* orthorhombic Ru2CTe in Pmn21, +1.6% biaxial strain in the (001) plane, other dimensions held: PET-OMAD-S (machine-learned potential) strain energy 9.644 meV atom⁻¹, mean biaxial stress (tension positive) 6.103 GPa
* orthorhombic SrBiO2I in Cmcm, -1% biaxial strain in the (010) plane: PBE0@PBE theoretical band gap Eg 4.58 eV
* Mg2GaAl3O8 in Cm, +0.75% uniaxial strain along [010]: PBEsol strain energy 0.237 meV atom⁻¹, applied uniaxial stress (σ > 0 for tension) 1.149 GPa
* rhombohedral TaCrC2 in R-3m, on the lattice of TaWC2: PBE near-Fermi-level density of states (DOS, window half-width ≈ 0.2 eV) 0.481 states/eV per atom, mean carrier speed at the Fermi energy 4.015 10⁵ m/s, spin polarisation near the Fermi level 31.02 %, highest spin moment of any atom 2.031 μB
* monoclinic MgZnGe2O6 in Cm: PBE theoretical band gap Eg 0.60 eV
* monoclinic Hf2ZrMoC4 in C2/m: PBE cell length a 10.76 Å, cell parameter along the b axis 3.238 Å, cell parameter along the c axis 5.603 Å, crystal density 10.23 g cm⁻³, mean nearest-neighbour distance 2.263 Å, lattice parameter β (conventional cell) 100.0 deg
* orthorhombic Fe2Co2PdNi3 in Pmm2, +4.5% shear strain between [100] and [010]: PBEsol near-Fermi-level density of states (DOS, window half-width ≈ 0.2 eV) 0.766 states/eV per atom, spin polarisation near the Fermi level -57.36 %, highest spin moment of any atom 2.911 μB, strain energy 10.53 meV atom⁻¹, shear stress component 6.632 GPa
* tetragonal MgPd6Au in P4/mmm: rVV10 near-Fermi-level density of states (DOS, window half-width ≈ 0.2 eV) 1.018 states/eV per atom
* monoclinic TiW3 in C2/m: LDA theoretical band gap Eg 0.00 eV
* trigonal SnSi3C4 in P3m1, +1.5% biaxial strain in the (0001) plane: GFN1-xTB (tight binding) average volume per atom 12.0 Å3/atom
* hexagonal WSSe in P-6m2: PBE+D3(BJ) crystal density 8.656 g cm⁻³, mean nearest-neighbour distance 2.473 Å, cell length a 3.221 Å, cell parameter along the c axis 12.59 Å, average W-site bond length (6 nearest neighbors) 2.473 Å
* tetragonal Ti2CS2 in I4/mmm, +0.5% biaxial strain in the (001) plane: PBE+D3(BJ) average volume per atom 16.6 Å3/atom